Task: estimate the OFR2 result for AuVO3 (R-3).
Answer: volume 11.9 Å³ per atom

Task: estimate the rVV10 result for TiZr3SSe7 (P3m1) (under biaxial strain of +0.5% in the (0001) plane).
Answer: volume 25.0 Å³ per atom

Task: estimate the PET-OMAD-S (machine-learned potential) result for CaIrN (P42/mmc) (remark: doubtful: it relaxed to a cell whose proportions differ from the given one's by over 8%).
Answer: volume 15.1 Å³ per atom

Q: What does PBEsol give for HIrSSe (R3m)?
A: The volume is 17.8 Å³ per atom.